First-principles data

At the ωB97X-D3(BJ) level, the first-order saddle point on the gas-phase ligand-exchange pathway from In(CH$_{3}$)$_{3}$ + SiCl(CH$_{3}$)$_{3}$ to In(CH$_{3}$)$_{2}$Cl + Si(CH$_{3}$)$_{4}$ (on the singlet surface) shows a length of the breaking In–C bond of 2.27 Å, an In-C Mayer bond order (breaking bond) of 0.64, a length of the breaking Si–Cl bond of 2.43 Å, a Si-Cl Mayer bond order (breaking bond) of 0.59, a length of the forming In–Cl bond of 2.55 Å and a MBO of the forming In–Cl bond of 0.43.

According to ωB97X-D3(BJ), the gas-phase reaction InH$_{2}$(CH$_{3}$) + H$_{2}$ → InH$_{3}$ + CH$_{4}$ has a r(In–C) of the reacting bond in the first reactant of 2.14 Å, a MBO of the reacting In–C bond in reactant 1 of 1.02, a Hirshfeld charge of In in the first reactant of 0.50 e, an interatomic distance of the second reactant's H–H bond involved in the reaction of 0.76 Å and a Mayer bond order (MBO) of the second reactant's reacting H–H bond of 1.00.